Lu2Ru (space group I4/mcm)
functional: r²SCAN
density: 11.16 g/cm³
energy above competing phases: 26 meV/atom
cohesive energy: 5.40 eV/atom
states at Fermi level: 0.49 per eV per atom

Ag2CdSSnTe3 (space group Cm, no. 8)
functional: r²SCAN
density: 5.71 g/cm³
energy above competing phases: 25 meV/atom
cohesive energy: 2.78 eV/atom

HO3Sb (space group P21/c, no. 14)
functional: r²SCAN
density: 5.17 g/cm³
energy above competing phases: 17 meV/atom
cohesive energy: 3.97 eV/atom

BiMg2FeO6 (space group R3)
functional: r²SCAN
density: 6.07 g/cm³
energy above competing phases: 31 meV/atom
cohesive energy: 4.67 eV/atom

Co7Fe3 (space group C2/m, no. 12)
functional: r²SCAN
density: 8.57 g/cm³
energy above competing phases: 17 meV/atom
cohesive energy: 4.82 eV/atom
states at Fermi level: 0.71 per eV per atom

Fe7O8 (space group P-1, no. 2)
functional: r²SCAN+U
density: 5.44 g/cm³
energy above competing phases: 69 meV/atom

La3Si4Th3 (space group Amm2, no. 38)
functional: r²SCAN
density: 7.62 g/cm³
energy above competing phases: 31 meV/atom
cohesive energy: 5.50 eV/atom
states at Fermi level: 0.87 per eV per atom

AgFSSr (space group P4/nmm, no. 129)
functional: r²SCAN
density: 5.43 g/cm³
energy above competing phases: -16 meV/atom
cohesive energy: 4.39 eV/atom

LiNO3 (space group R-3c)
functional: r²SCAN+rVV10
density: 2.48 g/cm³
energy above competing phases: -278 meV/atom
cohesive energy: 4.08 eV/atom
experiment: density 2.38 g/cm³ (given as specific gravity)

CaSc2O (space group R-3m), no spin
functional: r²SCAN
density: 3.00 g/cm³
cohesive energy: 4.63 eV/atom
states at Fermi level: 0.669 per eV per atom

WMoO4 (space group P21)
functional: HSEsol
density: 8.89 g/cm³

scandium monotelluride (space group Fm-3m, no. 225)
functional: r²SCAN
density: 5.61 g/cm³
states at Fermi level: 0.739 per eV per atom
experiment: ScTe (hexagonal, P63/mmc): density 5.65 g/cm³ (298 K)

SnTc2Ti3 (space group P-3m1, no. 164)
functional: GGA-PBEsol
density: 8.11 g/cm³
energy above competing phases: -3 meV/atom
states at Fermi level: 0.27 per eV per atom

Ba2CuF14Mn2 (space group C2/c, no. 15)
functional: r²SCAN+U
density: 4.38 g/cm³
energy above competing phases: 57 meV/atom

BaMg2Si2O7 (space group C2/c)
functional: r²SCAN
density: 3.72 g/cm³
energy above competing phases: 3 meV/atom
cohesive energy: 6.04 eV/atom

strontium hexagallate (space group P63mc, no. 186)
functional: r²SCAN
density: 6.14 g/cm³
energy above competing phases: -3 meV/atom
cohesive energy: 4.98 eV/atom

antimony selenobromide (space group Pnma, no. 62)
functional: r²SCAN+rVV10
density: 5.37 g/cm³
energy above competing phases: -38 meV/atom
cohesive energy: 2.82 eV/atom
experiment: density 5.57 g/cm³ (298 K, X-ray)

Ag3STe (space group P-1, no. 2)
functional: r²SCAN+rVV10
density: 7.36 g/cm³
energy above competing phases: 57 meV/atom
cohesive energy: 3.05 eV/atom
states at Fermi level: 0.33 per eV per atom

FePt2N (space group P4/nmm)
functional: r²SCAN
density: 15.21 g/cm³
cohesive energy: 5.07 eV/atom
states at Fermi level: 0.525 per eV per atom

Au5CdSc6 (space group Cmmm, no. 65)
functional: r²SCAN
density: 9.59 g/cm³
energy above competing phases: 4 meV/atom
cohesive energy: 4.30 eV/atom
states at Fermi level: 0.60 per eV per atom

LaNi (space group Cmcm, no. 63), spin-restricted
functional: r²SCAN
density: 7.22 g/cm³
cohesive energy: 4.56 eV/atom
states at Fermi level: 0.787 per eV per atom

GePb3Te4 (space group Pm-3m, no. 221)
functional: r²SCAN+rVV10
density: 7.70 g/cm³
energy above competing phases: 64 meV/atom
cohesive energy: 3.24 eV/atom

MnCoGa (space group P-3m1), no spin
functional: r²SCAN
density: 9.03 g/cm³
cohesive energy: 3.35 eV/atom
states at Fermi level: 2.163 per eV per atom

BaMn2O4 (space group Pbcm, no. 57)
functional: r²SCAN+U
density: 5.55 g/cm³
energy above competing phases: 63 meV/atom

O6Sr2TeZn (space group C2/m, no. 12)
functional: r²SCAN
density: 6.13 g/cm³
energy above competing phases: 6 meV/atom
cohesive energy: 4.67 eV/atom

CuNi3 (space group I4/mmm, no. 139)
functional: r²SCAN
density: 9.31 g/cm³
energy above competing phases: 41 meV/atom
cohesive energy: 4.41 eV/atom
states at Fermi level: 0.83 per eV per atom

AuLaSb2 (space group P4/nmm, no. 129), spin-restricted
functional: r²SCAN+rVV10
density: 9.23 g/cm³
cohesive energy: 4.28 eV/atom
states at Fermi level: 0.262 per eV per atom

Mg3Nb6O11 (space group P-3m1)
functional: r²SCAN
density: 5.66 g/cm³
energy above competing phases: -18 meV/atom
cohesive energy: 6.43 eV/atom

Ca4MnO5 (space group C2/m, no. 12)
functional: r²SCAN+U
density: 3.72 g/cm³
energy above competing phases: 17 meV/atom

Sc2V3O8 (space group C2/m)
functional: r²SCAN
density: 4.37 g/cm³
energy above competing phases: 7 meV/atom
cohesive energy: 6.57 eV/atom

ZrNiAl-type AlHoPd
functional: r²SCAN
density: 8.48 g/cm³
energy above competing phases: 14 meV/atom
states at Fermi level: 0.62 per eV per atom

IrSn2 (space group Fm-3m, no. 225)
functional: r²SCAN
density: 11.06 g/cm³
energy above competing phases: -45 meV/atom
cohesive energy: 4.85 eV/atom
states at Fermi level: 0.40 per eV per atom